Computed values

sigma-9 (114)[1-10] symmetric tilt grain boundary in bcc Mo containing Zn, substituting for Mo 1.3 Å from the boundary plane, one solute atom per 0.84 nm² by DFT (r2SCAN) (remark: this method missed its lab check) => dopant or impurity segregation energy, bulk Mo substitutional site as zero (negative if trapped) -0.30 eV
InGaZnO4 (P2/m), Co on Ga's site, with its cations ordered, net spin 3 μB at charge +1 and 4 μB at charge 0 by DD-r2SCAN (remark: the spin is unsure; from an extrapolated curve; such barriers missed their lab check, and real ones can be far lower) => electron capture barrier from Marcus theory (initial charge state +1) 1.84 eV, classical barrier for hole capture at charge state 0 (configuration-coordinate diagram) 0.01 eV, non-radiative hole-capture barrier by Marcus theory, starting from charge state 0 0.02 eV